ZnPtO2 (Pc, #7) | DFT-r2SCAN | enthalpy of formation: -1.00 eV/atom
ThFe6Ni6 (P4/nmm, #129) | DFT-r2SCAN | enthalpy of formation: -0.14 eV/atom